{"formula": "CsCl-type NiAl(110) exposed to 7.5 fluorine atoms per nm², deposited randomly, post-deposition annealed", "case": "mean of 2 samples, 93 Å² surface cell", "xc": "DFT (r2SCAN)", "remark": "not checked against measurements", "k∥-conserving fraction of electron reflection": 0.38, "interband reflection probability of electrons": 0.11}
{"formula": "fcc Rh(111) under a monolayer of hexagonal BN", "case": "100 Å² surface cell", "xc": "DFT (r2SCAN)", "remark": "not checked against measurements", "k∥-conserving fraction of electron reflection": 0.99, "interband reflection probability of electrons": 0.27}
{"formula": "Pnma Rh2Si(010) with one adsorbed N atom per cell", "case": "80 Å² surface cell", "xc": "DFT (r2SCAN)", "remark": "not checked against measurements; a wider cell would probably scatter more", "k∥-conserving fraction of electron reflection": 0.66, "interband reflection probability of electrons": 0.53}
{"formula": "CsCl-type RuAl(110) exposed to 8.0 oxygen atoms per nm², deposited randomly, post-deposition annealed", "case": "mean of 2 samples, 101 Å² surface cell", "xc": "DFT (r2SCAN)", "remark": "not checked against measurements", "k∥-conserving fraction of electron reflection": 0.39, "interband reflection probability of electrons": 0.45}
{"formula": "hcp Ru(10-10) roughened by 0.75 monolayer of its own atoms on random lattice sites", "case": "mean of 2 samples, cut with its top layer 0.78 Å above the next, 92 Å² surface cell", "xc": "DFT (r2SCAN)", "remark": "not checked against measurements", "k∥-conserving fraction of electron reflection": 0.36, "interband reflection probability of electrons": 0.57}
{"formula": "F adatom on bcc Mo(110), one per surface cell", "case": "112 Å² surface cell", "xc": "DFT (r2SCAN)", "remark": "not checked against measurements", "k∥-conserving fraction of electron reflection": 0.83, "interband reflection probability of electrons": 0.16}
{"formula": "D022 Al3Ti(112) with one adsorbed Cl atom per cell", "case": "110 Å² surface cell", "xc": "DFT (r2SCAN)", "remark": "not checked against measurements", "k∥-conserving fraction of electron reflection": 0.61, "interband reflection probability of electrons": 0.30}
{"formula": "fcc Rh(100) with one adsorbed Al atom per cell", "case": "116 Å² surface cell", "xc": "DFT (r2SCAN)", "remark": "not checked against measurements", "k∥-conserving fraction of electron reflection": 0.79, "interband reflection probability of electrons": 0.29}
{"formula": "Mo/Si-terminated A15 Mo3Si(100) roughened by 0.5 monolayer of its own atoms on random lattice sites", "case": "mean of 2 samples, 95 Å² surface cell", "xc": "DFT (r2SCAN)", "remark": "not checked against measurements", "k∥-conserving fraction of electron reflection": 0.36, "interband reflection probability of electrons": 0.65}
{"formula": "nitrogen adsorption system on fcc copper (100) with one adsorbed atom per cell", "case": "102 Å² surface cell", "xc": "DFT (r2SCAN)", "remark": "not checked against measurements", "k∥-conserving fraction of electron reflection": 0.45, "interband reflection probability of electrons": 0.00}
{"formula": "single H adsorbate per surface cell on the Si-terminated (111) surface of fluorite CoSi₂", "case": "cut with its top layer 0.77 Å above the next (Co) layer, 147 Å² surface cell", "xc": "DFT (r2SCAN)", "remark": "not checked against measurements", "k∥-conserving fraction of electron reflection": 0.94, "interband reflection probability of electrons": 0.48}
{"formula": "fcc Al(100) with one adsorbed H atom per cell", "case": "128 Å² surface cell", "xc": "DFT (r2SCAN)", "remark": "not checked against measurements", "k∥-conserving fraction of electron reflection": 0.90, "interband reflection probability of electrons": 0.01}
{"formula": "fcc Cu(111) under a monolayer of hexagonal BN", "case": "89 Å² surface cell", "xc": "DFT (r2SCAN)", "remark": "not checked against measurements; the layer has no moiré or disorder to scatter from", "k∥-conserving fraction of electron reflection": 1, "interband reflection probability of electrons": 0.00}
{"formula": "bcc W(110) roughened by a two-layer-high mound of about one monolayer of its own atoms", "case": "114 Å² surface cell", "xc": "DFT (r2SCAN)", "remark": "not checked against measurements", "k∥-conserving fraction of electron reflection": 0.30, "interband reflection probability of electrons": 0.42}
{"formula": "CsCl-type RuAl(110) capped with a thin melt-quenched TiN layer", "case": "layer of 44 atoms per nm², mean of 2 samples, 101 Å² surface cell", "xc": "DFT (r2SCAN)", "remark": "not checked against measurements; a learned potential made the layer; so thin a layer can crystallize, which makes the result depend on the cell", "k∥-conserving fraction of electron reflection": 0.59, "interband reflection probability of electrons": 0.34}
{"formula": "TaN-capped bcc Mo(211), thin cap generated by melt-quench", "case": "layer of 44 atoms per nm², mean of 2 samples, 146 Å² surface cell", "xc": "DFT (r2SCAN)", "remark": "not checked against measurements; a learned potential made the layer", "k∥-conserving fraction of electron reflection": 0.26, "interband reflection probability of electrons": 0.45}
{"formula": "Os2Al3-type Ru2Al3(110) with a flat, clean surface", "case": "155 Å² surface cell", "xc": "DFT (r2SCAN)", "remark": "not checked against measurements", "k∥-conserving fraction of electron reflection": 1, "interband reflection probability of electrons": 0.40}
{"formula": "L12 Al3Zr(111) under a thin melt-quenched Al2O3 layer", "case": "layer of 52 atoms per nm², mean of 2 samples, 116 Å² surface cell", "xc": "DFT (r2SCAN)", "remark": "not checked against measurements; a learned potential made the layer; a wider cell would probably scatter more", "k∥-conserving fraction of electron reflection": 0.49, "interband reflection probability of electrons": 0.22}
{"formula": "MnP-type RhSi(010) with one F adatom per surface cell", "case": "142 Å² surface cell", "xc": "DFT (r2SCAN)", "remark": "not checked against measurements", "k∥-conserving fraction of electron reflection": 0.95, "interband reflection probability of electrons": 0.31}